Calculated properties

Q: What does rev-vdW-DF2 give for CH₃C(C)(O)O on the (100) surface of iridium?
A: The shortest C–Ir bond length between adsorbate and surface is 1.93 Å, the shortest O–Ir bond length between adsorbate and surface is 1.97 Å, the longest C-C bond length in the adsorbate is 1.55 Å, the C-H bond length of the adsorbed species is 1.10 Å and the C-O bond length of the adsorbed species is 1.41 Å.